Simulation summary

Rh9Ir2Pt (P4/mmm, no. 123) by DFT-r2SCAN => spectral reflectance R(λ) at 450 nm 77 %, spectral reflectance R(λ) at 550 nm 81 %, spectral reflectance R(λ) at 633 nm 82 %, spectral reflectance R(λ) at 650 nm 82 %
V2MnRu5 (I4/mmm, no. 139) by DFT-r2SCAN => 3d orbital population per V atom (occupied states) 3.8, V 3d-band center vs. E_F (occupied states) -2.04 eV, 3d orbital population per Mn atom (occupied states) 5.6, Mn 3d-band center vs. E_F (occupied states) -2.76 eV, 4d orbital population per Ru atom (occupied states) 7.3, Ru 4d-band center vs. E_F (occupied states) -2.84 eV
LaRhPdGe2 (P4/nmm, no. 129) by DFT-r2SCAN => d_NN(Rh–Ge) 2.44 Å, d_NN(Pd–Ge) 2.56 Å, d_NN(La–Ge) 3.26 Å
KLi6PtO6 (R-3m, no. 166) by DFT-r2SCAN => absolute local spin moment on Pt including SOC 0.21 Bohr magnetons, total m_s (with SOC) 0.55 μB per formula unit